EuGe2-type SrGe<sub>2</sub>, (11-20) face, 4.1 Å film
functional: hybrid DFT (HSE06)
calculated minimum direct energy gap: 0.809 eV

ordered W<sub>0.5</sub>Mo<sub>0.5</sub>STe (Cm), ultrathin sheet, 1 layer
functional: DFT (PBEsol)
remark: doubtful: it includes the strain energy of another functional's geometry
formation enthalpy: -0.44 eV atom⁻¹